the CdHgS2 (100) surface in Pmn2_1 (6.3 Å thick) was studied in PET-MAD-S 1.6+D3(BJ) (machine-learned potential), where its surface energy equals 0.5 J/m2.

The (010) surface of HfZrO4 in Pc (10.6 Å film) was studied in PBE, where its ionization potential equals 7.0 eV.